With r²SCAN+rVV10, we obtain for vacancy-compensated layered hexagonal Al0.75Sc0.25N (buckling fixed at zero, 6.25 cation% Zn, 2.08% of N sites vacant) (stress-free, one quasi-random Al33Sc12Zn3N47 cell) an average Bader charge per Al atom of 2.51 e, an average Bader charge per Sc atom of 1.88 e, an average Bader charge per Zn atom of 1.07 e and an average Bader charge per N atom of -2.31 e.
With r²SCAN+rVV10, we obtain for rock salt-type Al0.67Sc0.33N:In (8.33% of cations) (stress-free, one quasi-random Al28Sc16In4N48 cell) an average Bader charge per Al atom of 2.52 e, an average Bader charge per Sc atom of 1.90 e, an average Bader charge per In atom of 1.67 e and an average Bader charge per N atom of -2.24 e.
With r²SCAN+rVV10, we obtain for wurtzite Al0.75Sc0.25N alloyed with Ga at 8.33% of the cation sites ((0001) film at +2% biaxial strain, one quasi-random Al32Sc12Ga4N48 cell) an average Bader charge per Al atom of 2.49 e, an average Bader charge per Ga atom of 1.64 e, an average Bader charge per Sc atom of 1.90 e and an average Bader charge per N atom of -2.27 e.
Calculations on polar orthorhombic (Pca21) HfO2 with Al on 6.25% of the cation sites and compensating vacancies on 1.56% of the O sites (clamped to the polar phase's (001) plane at +3% biaxial strain, in its own lowest orientation, one quasi-random Hf30Al2O63 cell) with r²SCAN+rVV10 yield an average Bader charge per Al atom of 2.59 e, an average Bader charge per Hf atom of 2.73 e and an average Bader charge per O atom of -1.38 e.
Calculations on rock-salt AlN co-doped with 33.3 at.% Mg and 16.7 at.% V (cation basis) (stress-free, one quasi-random Al24Mg16V8N48 cell) with r²SCAN+rVV10 yield an average Bader charge per Al atom of 2.53 e, an average Bader charge per V atom of 2.01 e, an average Bader charge per Mg atom of 1.71 e and an average Bader charge per N atom of -2.17 e.
With r²SCAN+rVV10, we obtain for layered hexagonal AlN doped with 33.3 cat% Lu, held flat (clamped to the wurtzite phase's (0001) plane at 0% biaxial strain, one quasi-random Al32Lu16N48 cell) an average Bader charge per Al atom of 2.50 e, an average Bader charge per Lu atom of 1.90 e and an average Bader charge per N atom of -2.30 e.
With r²SCAN+rVV10, we obtain for layered hexagonal AlN doped with 8.33 cat% Lu, held flat (clamped to the wurtzite phase's (0001) plane at -1% biaxial strain, one quasi-random Al44Lu4N48 cell) an average Bader charge per Al atom of 2.52 e, an average Bader charge per Lu atom of 1.89 e and an average Bader charge per N atom of -2.47 e.
Calculations on wurtzite AlN alloyed with Sc at 50% of the cation sites ((0001) film at -3% biaxial strain, one quasi-random Al24Sc24N48 cell) with r²SCAN+rVV10 yield an average Bader charge per Al atom of 2.49 e, an average Bader charge per Sc atom of 1.87 e and an average Bader charge per N atom of -2.18 e.
Calculations on ZB AlN with O at 12.5% of the anion sites and charge-balancing vacancies at 4.17% of the cation sites (stress-free, Al46N42O6 cell) with r²SCAN+rVV10 yield an average Bader charge per Al atom of 2.50 e, an average Bader charge per N atom of -2.49 e and an average Bader charge per O atom of -1.74 e.
Calculations on tetragonal (P42/nmc) ZrO2 with Al on 12.5% of the cation sites and F on 6.25% of the anion sites (stress-free, one quasi-random Zr28Al4O60F4 cell) with r²SCAN+rVV10 yield an average Bader charge per Al atom of 2.60 e, an average Bader charge per Zr atom of 2.69 e, an average Bader charge per O atom of -1.37 e and an average Bader charge per F atom of -0.86 e.
With r²SCAN+rVV10, we obtain for layered hexagonal AlN doped with 8.33 cat% Cr, held flat (stress-free, one quasi-random Al44Cr4N48 cell) an average Bader charge per Al atom of 2.53 e, an average Bader charge per Cr atom of 1.60 e and an average Bader charge per N atom of -2.45 e.
Calculations on wurtzite AlN alloyed with In at 16.7% of the cation sites ((0001) film at -1% biaxial strain, one quasi-random Al40In8N48 cell) with r²SCAN+rVV10 yield an average Bader charge per Al atom of 2.50 e, an average Bader charge per In atom of 1.55 e and an average Bader charge per N atom of -2.34 e.
With r²SCAN+rVV10, we obtain for zirconium-doped wurtzite AlN (12.5% of the cation sites) with 4.17% compensating cation vacancies (stress-free, one quasi-random Al40Zr6N48 cell) an average Bader charge per Al atom of 2.50 e, an average Bader charge per Zr atom of 2.32 e and an average Bader charge per N atom of -2.37 e.
With r²SCAN+rVV10, we obtain for nonpolar orthorhombic Pbcn HfO2 co-doped with 3.12 cat.% Al and 3.12 cat.% Sc and charge-compensated by vacancies on 1.56% of the oxygen sites (stress-free, one quasi-random Hf30AlScO63 cell) an average Bader charge per Al atom of 2.58 e, an average Bader charge per Hf atom of 2.73 e, an average Bader charge per Sc atom of 2.14 e and an average Bader charge per O atom of -1.38 e.
Calculations on tetragonal (P42/nmc) Hf0.5Zr0.5O2 with Al on 6.25% of the cation sites, Sc on 6.25% of the cation sites and compensating vacancies on 3.12% of the O sites (stress-free, one quasi-random Hf14Zr14Al2Sc2O62 cell) with r²SCAN+rVV10 (remark: the tetragonal cell is distorted, and is tetragonal only on average) yield an average Bader charge per Al atom of 2.58 e, an average Bader charge per Hf atom of 2.73 e, an average Bader charge per Zr atom of 2.69 e, an average Bader charge per Sc atom of 2.13 e and an average Bader charge per O atom of -1.38 e.
With r²SCAN+rVV10, we obtain for wurtzite AlN alloyed with Sc at 8.33% of the cation sites ((0001) film at +2% biaxial strain, one quasi-random Al44Sc4N48 cell) an average Bader charge per Al atom of 2.50 e, an average Bader charge per Sc atom of 1.90 e and an average Bader charge per N atom of -2.45 e.